Calculated properties

O₂* dissociation to 2 O* on CH₂CHCH₂/Ir(111) at a coverage of 1.9 CH₂CHCH₂/nm², lateral cell area: 1.03 nm² by r2SCAN+rVV10//rev-vdW-DF2 (remark: the same calculation in rev-vdW-DF2 missed its lab check on clean surfaces' barriers) => E_TS − E_IS, with the adsorbed reactant as initial state 0.17 eV, reverse reaction barrier with respect to separately adsorbed products 2.52 eV, coverage-induced shift of the transition-state energy from its clean-surface value, both relative to the gas phase -0.22 eV
ligand exchange [Sn(H₂O)₅]²⁺ + C₂H₆O₇P₂²⁻ ⇄ [Sn(C₂H₆O₇P₂)(H₂O)₃]⁰ + 2 H₂O in aqueous medium, ligand, in any protonation state: 1-hydroxyethane-1,1-diphosphonate by r2SCAN-D4/SMD//B3LYP-D4 with no outer waters (remark: the same calculation in ωB97M-V/SMD missed its lab check; the method's mean absolute error on like measurements is 8.8 log units) => log10 of the association constant at 25 °C 19.1
H at a subsurface interstitial site of Si-terminated tetragonal MoSi₂(112), hydrogen overlayer of 9.7 atoms/nm² (8 per cell), most loosely bound atom at its most stable interstitial site 2.15–4.3 Å deep, others left adsorbed by r2SCAN+rVV10 on rescaled rev-vdW-DF2 geometries (remark: the same calculation in rev-vdW-DF2 missed its lab check on pure metals) => energy relative to adsorbed H 1.27 eV
TiSi2 (Fddd), Al on Si's site, with a the shortest axis and c the longest by PBEsol + defect scattering theory (remark: not checked against measurements) => direction-averaged residual resistivity per atomic percent in the dilute limit 2.74 μΩ cm per at.%
TiN (Fm-3m), step along [011] on the (100) surface, unreconstructed, one layer high, from the vicinal (7 -1 1) surface with terraces 10.4 Å wide, second lowest-energy edge termination in PBEsol at midway chemical potentials, whose least coordinated atom is Ti with 3 neighbours, with 0.5 fewer N atoms per period than the crystal and its terraces would have, mean over the N atoms with 5 neighbours within 2.53 Å by DFT-PBEsol => outward displacement from the bulk position normal to the vicinal surface 0.05 Å, mean bond strain with respect to the bulk crystal -0.4 %
Al₂Y (Fd3̄m), orientation-averaged, single crystal, diffuse surface scattering (p = 0) by r2SCAN + a Boltzmann size-effect model (remark: not checked against measurements; its bulk resistivity comes from a calculation that missed its lab check) => film resistivity ρ at t = 5 nm, T = 295 K 46.6 μΩ cm, film resistivity ρ at t = 10 nm, T = 295 K 37.4 μΩ cm, film resistivity ρ at t = 20 nm, T = 295 K 32.6 μΩ cm, film resistivity ρ at t = 50 nm, T = 295 K 29.8 μΩ cm
silanol-terminated SiO₂(101) in the α-cristobalite structure, α_OH = 4.9 OH/nm² (single silanols only), reaction Ga-O-H* + HfCl4 → Ga-O-HfCl3* + HCl (next cycle's ligand exchange; following O-H* + GaMe3 → O-GaMe2* + CH4 and then O-GaMe2* + H2O → O-GaMe(OH)* + CH4 and then O-GaMe(OH)* + H2O → O-Ga(OH)2* + CH4; the grafted Ga is bonded to one O and one OH of the surface), lateral cell area of 1.63 nm² by RPBE//r2SCAN+rVV10 (remark: not checked against measurements) => adsorption energy before reaction (negative if bound) -0.35 eV, overall reaction energy, from separated reactants to separated products 0.27 eV, reaction energy ΔE, separated reactants → separated products, at the most favorable site found 0.24 eV, E(adsorbed products) − E(separated reactants), before desorption 0.51 eV, energy of desorption of the gaseous product -0.24 eV
the reaction SiH4* → SiH3* + H* on Cu(111) by RPBE//rev-vdW-DF2 (remark: not checked against measurements) => surface reaction energy ΔE, each adsorbate in its own cell -0.47 eV
F/Mo(110) with 10.7 F atoms nm⁻² adsorbed on the originally clean surface, A = 0.84 nm² per surface cell by r2SCAN+rVV10 (remark: this method missed its lab check on level shifts) => work function (WF) 5.93 eV, ΔWF vs. unmodified surface 1.27 eV
wurtzite Ga₀.₇₅Sc₀.₂₅N with 8.33% B on the cation sublattice, zero stress, single Ga₃₂Sc₁₂B₄N₄₈ SQS, monodomain state by r2SCAN+rVV10 (remark: not checked against measurements) => piezoelectric coefficient e33 1.57 C/m², piezoelectric coefficient e31 -0.43 C/m², piezoelectric coefficient e15 -0.27 C/m², effective e31 of a clamped film -1.10 C/m²
InGaZnO₄ (P2/m), selenium-for-oxygen substitution, Ga and Zn ordered in rows, charge +1, spin 1/2, on the O site with 2 Ga and 2 Zn at a mean 2.03 Å, about Cs symmetry, nucleus: Se with 2 Ga at 2.33 Å and 2 Zn at 2.35 to 2.51 Å, part of the defect and with the most spin by PBEsol on HSE06 geometries (remark: this charge is never the stable one; the isotropic part lacks core polarization; in a test radical the isotropic part was over 25% off the all-electron value) => ⁷⁷Se isotropic hyperfine constant a_iso 67.5 MHz, ⁷⁷Se dipolar hyperfine constant T (A∥ = A_iso + 2T) 265 MHz
gaseous Si(NHMe), name: (methylamido)silicon by r2SCAN-D4//ωB97X-D3(BJ) (remark: not checked against measurements) => VIE 6.88 eV, first adiabatic ionization energy 6.82 eV
ordered GeSe₀.₇₅S₀.₂₅ (P1̄), aluminum-for-germanium substitution, at the 2i position of the ordered alloy, a site surrounded by 1 S and 2 Se atoms at 2.53 Å on average by r2SCAN+rVV10 => unpaired-electron count n_unp at a net charge of +1 0.0, unpaired-electron count n_unp at a net charge of 0 1, unpaired-electron count n_unp at a net charge of -1 0.0, μ_Al in the PAW sphere at defect charge state q = 0 0.15 Bohr magnetons
isolated slab with 5 metal-atom layers built from bulk P42/nmc HfO₂ in the (101) orientation, hkl in the 3.6 × 3.6 × 5.2 Å cell setting, 2×1 surface supercell, pristine surfaces by PBEsol on r2SCAN+rVV10 geometries (remark: not checked against measurements) => E_surf (mean of both faces) 1.24 J m⁻², energy difference E − E_m (m: bulk monoclinic P21/c phase) 481.0 meV per cation, parent-crystal ΔE vs. bulk monoclinic (P21/c) 134.8 meV per cation, abs. face-to-face vacuum-level offset 0.00 eV
clean GaAs(001)-β2(2×4), reaction GaCl3(g) → GaCl2* + Cl* (dissociative adsorption) at the two atoms of one dimer (bare As and bare As), top dimer, 2.55 nm² surface cell by ωB97M-V//r2SCAN+rVV10 (remark: not checked against measurements) => adsorption energy before reaction (negative if bound) -1.68 eV, product energy referenced to the separated reactants -0.87 eV
scission of chemisorbed CH₃CCC(CH₃)O into adsorbed CH₃C(O)CCCH₂ and adsorbed H on CsCl-type RuSi(110) with Ru/Si termination by rev-vdW-DF2 (remark: not checked against measurements) => surface reaction energy ΔE, each adsorbate in its own cell 0.38 eV
Os2Al3 (I4/mmm), randomly placed Os vacancies, 6.0 per 100 lattice sites, or 15% of the Os sites, atoms at rest, averaged over directions by PBEsol + Kubo-Greenwood (remark: not checked against measurements; spin-orbit coupling, which is left out, would probably raise it) => ρ_0 156 μΩ cm, concentration-normalised residual resistivity of the defects 26 μΩ cm per % of sites
gaseous MoH2F3, name: trifluorodihydridomolybdenum by ωB97M-V without VV10//ωB97X-D3(BJ) => dipole moment 0.47 D
a-In-Zn-O (cation ratio In:Zn = 1:3), O atom (neighbours Zn at 1.98 Å (which has 3 O), Zn at 2.06 Å (4 O), In at 2.16 Å (5 O), Zn at 2.21 Å (4 O); 1.69 Å from the defect) at an O vacancy (charge +1; the missing O was bonded to 1 In and 3 Zn; nearest metals Zn at 1.6 Å, In at 2.1 Å, Zn at 2.1 Å, Zn at 2.5 Å and Zn at 3.1 Å) by LAK on r2SCAN geometries (remark: not checked against measurements; a learned potential made the glass; it may ionize in a larger cell; this form is never the stable one in HSE06) => ¹⁷O isotropic hyperfine coupling constant -69.1 MHz, smallest-magnitude principal value of the ¹⁷O hyperfine tensor -60.0 MHz, oxygen-17 principal hyperfine parameter A of intermediate magnitude -60.1 MHz, ¹⁷O HFC tensor principal value of greatest magnitude -87.1 MHz
gas-phase reaction Si(OEt)4 + H2O → Si(OH)(OEt)3 + EtOH by PBE0-D3(BJ) (remark: not checked against measurements) => enthalpy of reaction at 298 K 5.4 kJ mol⁻¹, reaction entropy at 298 K and 1 bar 42 J/(mol K)
amorphous Ga2O3, O atom (of a hydroxyl; neighbours Ga at 1.85 Å (which has 4 O), Ga at 1.94 Å (5 O); H at 1.008 Å; 1.01 Å from the defect) at interstitial H (charge +1; as a hydroxyl; nearest metals Ga at 2.2 Å, Ga at 2.3 Å, Ga at 2.6 Å, Ga at 2.9 Å and Ga at 2.9 Å) by LAK with a full core hole on r2SCAN geometries (remark: such values missed their lab check; a learned potential made the glass; includes a lasting rearrangement of the glass) => O K-edge XAS onset shift vs. the same atom in the defect-free structure 1.67 eV, O K-edge XAS centroid shift vs. the same atom in the defect-free structure 1.13 eV
otherwise H-passivated 4H-SiC(0001̄) surface with bilayer-high steps, reaction CH3* + H* → CH4(g) (recombinative desorption) at two neighbouring atoms of a step's edge (Si-CH3 and Si-H), lateral cell area of 2.62 nm² by rev-vdW-DF2//r2SCAN+rVV10 (remark: not checked against measurements; a state with two lone dangling bonds may have a lower, spin-polarized form; a structure isn't fully relaxed; its electronic state is in doubt) => energy change of reaction, final state = separated products 2.72 eV, pre-desorption reaction energy (to adsorbed products) 2.57 eV, energy of desorption of the gaseous product 0.16 eV
Si, titanium interstitial, most favourable atomic arrangement for each defect charge by DFT-r2SCAN => (+1/0) level relative to the valence band maximum 0.70 eV, pressure dependence of the (+1/0) level above E_V, d(E_T − E_V)/dP -20 meV/GPa, pressure coefficient of the depth of the (+1/0) charge transition level below the conduction band edge 2 meV/GPa [observed: Si (Fd-3m): defect level above the valence band 0.89 eV (for Ti, donor (0/+), interstitial)]
rutile SnO2 (P42/mnm), Mg on Sn's site, charge -1, spin 1/2, about Cs symmetry, nucleus: Sn with 6 O at 2.01 to 2.08 Å, 4.66 Å from the atom with the most spin by PBEsol on HSE06 geometries (remark: the isotropic part lacks core polarization) => ¹¹⁹Sn isotropic hyperfine parameter 37.6 MHz, anisotropic ¹¹⁹Sn hyperfine coupling constant b (A∥ = a + 2b) 0.47 MHz
gas-phase ion-pair formation e⁻ + MoCp(NH2)2 → MoCp(NH2)⁺ + NH2⁻ + e⁻ by ωB97M-V//ωB97X-D3(BJ) (remark: not checked against measurements; a ground state's spin is unsure) => thermodynamic threshold (T = 0 K) 8.52 eV
amorphous indium gallium zinc oxide with an atomic ratio of In:Ga:Zn = 2:2:1, H atom (of a hydroxyl; nearest O at 0.969 and 2.32 Å; its O has Zn at 1.99 Å (which has 4 O), In at 2.26 Å (6 O), In at 2.47 Å (4 O)) at interstitial H (charge -1; as a hydroxyl; nearest metals Zn at 2.2 Å, In at 2.5 Å, In at 2.6 Å, Ga at 2.7 Å and Zn at 2.7 Å) by LAK on r2SCAN geometries (remark: such values missed their lab check, which had only other elements; a learned potential made the glass; metals trap two of the electrons, and in HSE06 such forms are almost never as stable as charge +1; includes a lasting rearrangement of the glass) => ²H QCC (C_Q) 0.292 MHz, EFG tensor asymmetry 0.04
intermediate of the gas-phase ligand exchange Al(CH3CH(CH3)O)(CH3)2 + AlH3 → AlH(CH3CH(CH3)O)(CH3) + AlH2(CH3), spin multiplicity 1, containing both the breaking and the forming bonds by PW6B95-D3(BJ)//ωB97X-D3(BJ) (remark: not checked against measurements) => relative enthalpy ΔH at 298 K (isolated reactants taken as zero) -112.6 kJ mol⁻¹
nitrogen substituting for oxygen in amorphous indium zinc oxide with In:Zn = 5:1, charge +1, as N bonded to an O, with O bonded to In at 2.21 Å, In at 2.25 Å, and N bonded to Zn at 1.96 Å, In at 2.21 Å, In at 2.27 Å by DFT-r2SCAN (remark: a learned potential made the glass) => O–N bond distance 1.531 Å, highest harmonic wavenumber of the defect with the host atoms frozen 750 cm^-1, atoms-in-molecules (AIM) charge on that oxygen atom -0.91 e, atoms-in-molecules (AIM) charge on that nitrogen atom -0.89 e
gaseous Nb(SH)3, name: tris(sulfanyl)niobium by binary-encounter-Bethe (BEB) theory on Hartree-Fock orbitals with an ωB97M-V threshold (remark: not checked against measurements; Hartree-Fock's electronic state may differ from DFT's) => total electron-impact ionization cross section at the peak 16.6 Å², E(σ_max) for electron-impact ionization 62 eV
the gas-phase dissociative ionization e⁻ + PH2(OMe) → PH2⁺ + OCH3 + 2 e⁻ by B2GP-PLYP-D3(BJ)//ωB97X-D3(BJ) (remark: not checked against measurements) => thermodynamic threshold (T = 0 K) 13.12 eV
In₂O₃ (bixbyite), (111) surface, no adsorbates, reaction InCl3(CH3CN)* + CH3CN(g) → InCl3(CH3CN)2* at a top In atom (originally bonded to 5 O), A = 1.78 nm² per surface cell by HSE06-D3(BJ)//r2SCAN+rVV10 (remark: not checked against measurements; a state may be metastable) => ΔE of ligand uptake -0.93 eV
H transfer from adsorbed SiH₂OC(CH₃)(CHC(CH₃)(O)) to the Si-terminated PtSi(011) surface (lattice constants b < a < c) to give SiHOC(CH₃)(CHC(CH₃)(O))* and H* by RPBE//rev-vdW-DF2 (remark: not checked against measurements) => surface reaction energy ΔE, each adsorbate in its own cell -0.60 eV